{"formula": "SnGeSSe3", "sg": "Pm", "xc": "rev-vdW-DF2", "excess enthalpy over a mechanical mixture of Pmn21 Sn2SSe3 and Pmn21 Ge2SSe3 [meV per atom]": 17.40}
{"formula": "Nb2WMo2", "sg": "I4/mmm", "xc": "OFR2", "calculated band-gap energy [eV]": 0.0}
{"formula": "WTaSe2Te2", "sg": "P3m1", "case": "+1% biaxial strain in the (0001) plane, other dimensions held", "xc": "rVV10", "remark": "without LO-TO splitting", "maximum zone-center phonon frequency (no LO-TO splitting) [cm^-1]": 251}
{"formula": "Rh4MgCa3N4", "sg": "I4/mmm", "xc": "SevenNet-l3i5 (machine-learned potential)", "modulus of rigidity (Hill average) [GPa]": 40.39, "E_VRH [GPa]": 106.1, "highest Γ-point phonon frequency of the simulation cell [cm^-1]": 577.1, "excess enthalpy over a mechanical mixture of P4/mmm CaRhN and P4/mmm MgRhN [meV per atom]": 43.12, "Hill-averaged Poisson ratio": 0.314}
{"formula": "MoW2Si2C5", "sg": "P3m1", "xc": "HSE06 hybrid DFT", "mean density of states in a window of roughly ±0.2 eV centred on E_F [states/eV per atom]": 0.298}
{"formula": "B5N2PAs2", "sg": "Cm", "xc": "r2SCAN+SOC", "hole eff. mass (directional harmonic avg.) [m₀]": 0.292}
{"formula": "A15 AuTi3", "xc": "N12", "mean density of states in a window of roughly ±0.2 eV centred on E_F [states/eV per atom]": 1.029}
{"formula": "Al2PtNi", "sg": "P4/mmm", "case": "+1.6% uniaxial strain along [001], other dimensions held", "xc": "SevenNet-l3i5 (machine-learned potential)", "remark": "doubtful: it relaxed to a cell whose proportions differ from the given one's by over 8%; without LO-TO splitting", "maximum zone-center phonon frequency (no LO-TO splitting) [cm^-1]": 331}
{"formula": "PbO2", "sg": "I4_1/amd", "xc": "MS1", "mean density of states in a window of roughly ±0.4 eV centred on E_F [states/eV per atom]": 0.642}
{"formula": "Al3AuP4", "sg": "P3m1", "xc": "DFT (PBEsol)", "lowest zone-centre optic mode frequency (negative when imaginary) [cm^-1]": 48.28}
{"formula": "Mo6TaTi", "sg": "Amm2", "xc": "EAM (force field)", "lowest zone-centre optic mode frequency (negative when imaginary) [cm^-1]": 118.8}
{"formula": "Pt2YBa", "sg": "P4/mmm", "xc": "r2SCAN meta-GGA", "mean density of states in a window of roughly ±0.2 eV centred on E_F [states/eV per atom]": 0.446, "Fermi velocity averaged over the Fermi surface [10⁵ m/s]": 5.977, "direction-averaged ω_p [eV]": 4.759, "bare in-plane plasma frequency ω_p,ab [eV]": 5.164, "intraband plasma energy for polarisation parallel to the c axis [eV]": 3.823, "⟨ρλ⟩ (orientational average) [10⁻¹⁶ Ω m²]": 15.80}
{"formula": "Zr4AgCu", "sg": "P4/mmm", "xc": "LAK", "remark": "doubtful: it includes the strain energy of another functional's geometry", "formation energy from the elements [eV per atom]": 0.0}
{"formula": "ordered Sr2Zn0.5Cd0.5", "sg": "Cmmm", "xc": "DFT (PBEsol)", "transverse elastic wave velocity in the polycrystal [km s⁻¹]": 1.871, "elastic Debye temperature θ_D [K]": 185.1}
{"formula": "Nb2Li2Se3Te", "sg": "P3m1", "xc": "MACE-MPA-0 (machine-learned potential)", "C44 [GPa]": 41.78, "Hill-averaged Poisson ratio": 0.231, "longitudinal wave velocity of the polycrystalline aggregate [km s⁻¹]": 4.689, "transverse elastic wave velocity in the polycrystal [km s⁻¹]": 2.772, "elastic Debye temperature θ_D [K]": 340.6}
{"formula": "K3La2TbS6", "sg": "C2/m", "xc": "MACE-MPA-0 (machine-learned potential)", "cell volume per atom [Å3/atom]": 29}